With PBE, we obtain for BaCd2CSe [P3m1] (remark: doubtful) an elastic constant C44 of 30.48 GPa, a Poisson's ratio (Hill average) of 0.274, a longitudinal speed of sound in a polycrystal of 3.694 km/s, a transverse speed of sound in a polycrystal of 2.060 km/s and an elastic Debye temperature of 235.5 K. With LDA, we obtain for Co2 Ge6 Ni1 [P$\bar{3}$m1, #164] (under an applied pressure of 9 GPa) a volume of 13.6 Å³ per atom. With mBJ, we obtain for Hf1 O8 Ti1 Zr2 [I$\bar{4}$2m, #121] a calculated smallest direct gap of 4.520 eV. Calculations on Ba1 Mo1 Se4 [I4$_{1}$/a, #88] with PET-OMAD-S (machine-learned potential) yield a volume of 30.4 Å³ per atom. Calculations on C15 CaAl$_{2}$ with PBEsol yield an energy of formation of -0.34 eV per atom. Experimentally, CaAl2 (Fd-3m) has a formation enthalpy of -100 kJ/mol, or -0.346 eV/atom. Calculations on InGaPSb [P3m1] (+4.5% shear strain between [1-100] and [11-20]) with PBEsol yield a calculated band gap of 0.00 eV. Calculations on PtCu2 [I4/mmm] with PBE yield a density of states within about 0.2 eV of the Fermi level of 0.367 states/eV per atom and a mean Fermi velocity of 7.928 10⁵ m/s. Calculations on Ag1 In1 Sb2 [P$\bar{6}$m2, #187] with MACE-MPA-0 (machine-learned potential) (remark: without LO-TO splitting) yield a top optical phonon of 130 cm⁻¹. Calculations on C2 Ge1 Si1 [P3m1, #156] (+2% (0001) biaxial strain) with PBEsol yield an energy relative to the unstrained cell of 14.05 meV/atom and a mean in-plane stress, positive in tension of 9.946 GPa. Calculations on Ca1 O6 Sr1 Ti2 [I$\bar{4}$2m, #121] with PBE yield an energy of formation of -3.14 eV per atom. Calculations on PbSi9 [R3m] (at 2 GPa) with PBE yield a volume of 21.5 Å³ per atom. With LAK, we obtain for SbNb2VO10 [Pm] a calculated band gap of 0.94 eV. Calculations on AuCu3O2 [R-3m] with PBEsol yield a hole mass (harmonic mean over directions) of 0.945 m_e, a shear modulus (Hill average) of 5.21 GPa, a Young's modulus (Hill average) of 15.41 GPa, an elastic constant C11 of 136.6 GPa, an elastic constant C12 of 115.4 GPa and an elastic constant C13 of 128.7 GPa. With RPBE, we obtain for Ba1 Cd1 Sb2 [I4/mmm, #139] (-4.5% (001) biaxial strain) a calculated band gap of 0.00 eV. With PBE, we obtain for O5 Sn1 W1 [Pmn2$_{1}$, #31] (remark: doubtful: it includes the strain energy of another functional's geometry) an energy of formation of -1.78 eV per atom. With PBE+D3(BJ), we obtain for Mo2SSeTe2 [P3m1] a volume of 21.0 Å³ per atom. With PBE, we obtain for GaAlS3 [Cc] (-1.5% biaxial strain in the (001) plane) a calculated band gap of 2.34 eV. Calculations on N6 Ti5 Zr1 [C2/m, #12] (uniaxially strained by -1.2% along [010]) with r²SCAN yield a density of states within about 0.4 eV of the Fermi level of 0.385 states/eV per atom. Calculations on Au1 F6 Li1 [R$\bar{3}$, #148] (+1.6% (0001) biaxial strain) with PBEsol yield a lowest optical phonon at the zone centre (negative if imaginary) of 99.96 cm⁻¹. Calculations on Co2 F6 Li1 [P4$_{2}$nm, #102] with PBE+U yield a lattice constant a of 4.660 Å and a lattice constant c of 9.308 Å. Calculations on a two-dimensional (2D) nanosheet of Nb1 Se4 Sn1 with PBE yield a density of states within about 0.2 eV of the Fermi level of 0.435 states/eV per atom. Calculations on In3 N7 Sc3 Y1 [R3m, #160] with PBEsol yield a lattice constant a of 3.274 Å, a lattice constant c of 55.27 Å, a density of 6.469 g/cm³ and a mean distance to the nearest neighbour of 2.285 Å. Calculations on L10 NiCu [P4/mmm] with EAM (force field) (remark: without LO-TO splitting) yield a top optical phonon of 302 cm⁻¹. With PBEsol, we obtain for Ge1 O4 Si1 [P2, #3] (in the SnSiO$_{4}$ lattice) a mean distance to the nearest neighbour of 1.665 Å and a mean distance from the Ge site to its 4 nearest neighbours of 1.748 Å. With r²SCAN, we obtain for Gd2O2Se [I4/mmm] (on the lattice of Gd2O2Te) a largest spin moment on one atom of 6.757 μB. Calculations on Nb1 Se8 Ta1 V2 [C2/m, #12] with PBEsol yield a density of states within about 0.4 eV of the Fermi level of 0.806 states/eV per atom. Calculations on Ba3 Cu3 Ge2 Si1 [R32, #155] with PBE yield a density of states within about 0.2 eV of the Fermi level of 0.690 states/eV per atom. With PBE, we obtain for O13 Pb4 Sb2 Ti2 [Imm2, #44] (-1.5% (100) biaxial strain) a longest distance from Pb to its first shell of neighbours of 2.844 Å and a strain normal to the (100) plane of 1.043 %. With PET-MAD-S 1.6 (machine-learned potential), we obtain for Cl3 In1 Tl2 [Cmmm, #65] (remark: without LO-TO splitting) a top optical phonon of 129 cm⁻¹. Calculations on Al1 Ga1 In1 P3 [P3m1, #156] with GFN1-xTB (tight binding) yield a bulk modulus of 71 GPa. Calculations on F3 Li2 Na1 [P2/m, #10] with PBEsol yield a calculated band gap of 7.41 eV. With PBEsol, we obtain for BeLa3PS4 [P-43m] (+3.6% biaxial strain in the (111) plane, other dimensions held) a mean distance to the nearest neighbour of 2.491 Å, a shortest distance from S to its first shell of neighbours of 2.116 Å and a longest distance from S to its first shell of neighbours of 2.143 Å.